Simulation summary

Crystal, System, Functional, Remark, "rms EPR linewidth ΔB_rms (whole pattern, In, Ga and H hyperfine structure) [mT]", "Square root of the second central moment of the full EPR spectrum due to In, Ga and H hyperfine interactions without the nucleus contributing most [mT]", Normalized participation ratio of the spin density (~170-atom cell)
amorphous InGaZnO4 (cooled at 3 K/ps), "O vacancy (charge +1; the missing O was bonded to 1 In, 1 Ga and 1 Zn; nearest metals Ga at 1.9 Å, In at 2.1 Å, Zn at 2.2 Å, Ga at 3.6 Å and Ga at 3.7 Å)", HSE06 on r2SCAN geometries, not checked against measurements; a learned potential made the glass; this form is never the stable one in HSE06, 105.0, 31.6, 0.029